| crystal | case | method | remark | base-10 logarithm of the unimolecular rate constant from the adsorbed state in s⁻¹ at 250 °C |
|---|---|---|---|---|
| amorphous HfO2 with 6.7 OH per nm², carrying the product of Ru(chd)(CO)3 → Ru(chd)(CO)2* + CO | reaction Ru(chd)(CO)2* + H2 → RuH(CO)2(chd·H)* (and then RuC8H10O2 leaves to the gas), 1.19 nm² cell, gas at 10 Pa | transition-state theory on HSE06-D3(BJ)//r²SCAN+rVV10 | not checked against measurements; a higher saddle may lie on the way; a lower path may exist; one patch of a glass that a learned potential made | 4.4 |
| bare W(110) | reaction [C5H14NSi]* + Y(MeCp)3 → MeCp* + [C5H14NSi]Y(MeCp)2* (Y(MeCp)3 = tris(methylcyclopentadienyl)yttrium) at a full inhibitor layer of (dimethylamino)trimethylsilane (bound by SiMe3(NMe2) → SiC5H14N* + ½ H2; 2.0 per nm²), 1.48 nm² cell, gas at 10 Pa | transition-state theory on rev-vdW-DF2//r²SCAN+rVV10 | not checked against measurements; from a constrained structure, not a true saddle; with estimated vibrations | -6.2 |
| pristine Cu(111) | reaction [C6H6N]* + Ru(EtCp)2 → EtCp* + [C6H6N]Ru(EtCp) (Ru(EtCp)2 = bis(ethylcyclopentadienyl)ruthenium) at a full inhibitor layer of aniline (bound by aniline → C6H6N* + ½ H2; 5.4 per nm²), less one molecule per cell,, 1.48 nm² surface unit cell, gas-phase pressure of 10 Pa | transition-state theory on rev-vdW-DF2//r²SCAN+rVV10 | not checked against measurements; a higher saddle may lie on the way; a surface atom is drawn up, over an unknown barrier; an inhibitor lifts off the surface, over an unknown barrier; from a constrained structure, not a true saddle; the products lie above the transition state; with estimated vibrations | -20.7 |
| Ru(0001), with a full layer of H in fcc hollows | reaction HfCp(NMe2)3 → Hf(C5H5)(NMe2)2* + NMe2* (HfCp(NMe2)3 = (cyclopentadienyl)tris(dimethylamido)hafnium), 1.01 nm² cell, gas at 10 Pa | transition-state theory on rev-vdW-DF2//r²SCAN+rVV10 | this method missed its lab check on sticking probabilities; a lower, reacted state exists; an approximate top, which may be no true saddle; another reaction may be faster; crowded by its periodic images; with estimated vibrations | -1.0 |